Q: What does r²SCAN give for orthorhombic calcium indate [Pnma]?
A: The electron occupation of the 5s subshell per indium atom is 0.6, the mean energy of the filled indium 5s states measured from the valence band edge is -4.47 eV, the electron occupation of the 5p subshell per indium atom is 0.7, the mean energy of the filled indium 5p states measured from the valence band edge is -2.71 eV, the electron occupation of the 2p subshell per oxygen atom is 5.1 and the mean energy of the filled oxygen 2p states measured from the valence band edge is -1.72 eV.

Q: What does r²SCAN+rVV10 give for monoclinic VAcRbS4 [P21/m]?
A: The electron occupation of the 4p subshell per rubidium atom is 6.0, the mean energy of the filled rubidium 4p states measured from the valence band edge is -11.30 eV, the electron occupation of the 6d subshell per actinium atom is 1.8, the electron occupation of the 5f subshell per actinium atom is 0.4, the mean energy of the filled actinium 5f states measured from the valence band edge is -3.07 eV and the electron occupation of the 3d subshell per vanadium atom is 3.7.

Task: estimate the r²SCAN result for orthorhombic Sc2SiS [Cmcm].
Answer: electron occupation of the 3d subshell per scandium atom 2.0, occupied Sc 3d band centre relative to EF -2.70 eV, electron occupation of the 3p subshell per silicon atom 3.1, occupied Si 3p band centre relative to EF -3.38 eV, electron occupation of the 3p subshell per sulfur atom 4.8 and occupied S 3p band centre relative to EF -5.17 eV

Task: estimate the r²SCAN result for tetragonal Ga3La2Ca [P4/mmm].
Answer: electron occupation of the 5d subshell per lanthanum atom 2.2, occupied La 5d band centre relative to EF -1.96 eV, electron occupation of the 4f subshell per lanthanum atom 0.2, occupied La 4f band centre relative to EF -1.01 eV, electron occupation of the 4s subshell per gallium atom 1.3 and occupied Ga 4s band centre relative to EF -5.87 eV

Q: What does r²SCAN give for full-Heusler Rh2MnTi?
A: The electron occupation of the 3d subshell per titanium atom is 2.7, the occupied Ti 3d band centre relative to EF is -2.92 eV, the electron occupation of the 3d subshell per manganese atom is 5.5, the occupied Mn 3d band centre relative to EF is -3.20 eV, the electron occupation of the 4d subshell per rhodium atom is 8.4 and the occupied Rh 4d band centre relative to EF is -3.34 eV.

Task: estimate the r²SCAN result for orthorhombic Au6HfSc5 [Immm].
Answer: electron occupation of the 3d subshell per scandium atom 1.8, occupied Sc 3d band centre relative to EF -2.40 eV, electron occupation of the 5d subshell per hafnium atom 3.2, occupied Hf 5d band centre relative to EF -3.04 eV, electron occupation of the 5d subshell per gold atom 9.6 and occupied Au 5d band centre relative to EF -5.29 eV

Task: estimate the r²SCAN result for CaIr2Zn9 [I41/amd].
Answer: electron occupation of the 5d subshell per iridium atom 8.7, occupied Ir 5d band centre relative to EF -2.61 eV, electron occupation of the 3d subshell per zinc atom 10 and occupied Zn 3d band centre relative to EF -7.58 eV

Q: What does r²SCAN+rVV10 give for tetragonal ZnCuTe2 [I-42d]?
A: The electron occupation of the 3d subshell per copper atom is 9.7, the occupied Cu 3d band centre relative to EF is -2.53 eV, the electron occupation of the 3d subshell per zinc atom is 10, the occupied Zn 3d band centre relative to EF is -6.95 eV, the electron occupation of the 5s subshell per tellurium atom is 1.9 and the occupied Te 5s band centre relative to EF is -11.24 eV.